Simulation summary

| compound | space group | case | method | result |
|---|---|---|---|---|
| first transition state in the aqueous cleavage of the Si-O bond of Si(NH2)3-OSiH3 (a cluster model of silicon oxynitride) by F⁻ | - | 3 further explicit waters, etchant at 1 mol/L, associative path; at this point: Si-F forms | B3LYP-D4/C-PCM | d(Si–O) for the bond to the leaving group 1.683 angstrom; magnitude of the imaginary wavenumber 121 1/cm; forming Si–F bond distance 2.436 angstrom; angle of the bond being formed to the leaving-group bond 179 ° |
| Mn5Si3-type Zr5Si3 | P6_3/mcm, No. 193 | r2SCAN structure | HSE06 hybrid DFT | average carrier speed at the Fermi level 5.03 ×10⁵ m/s |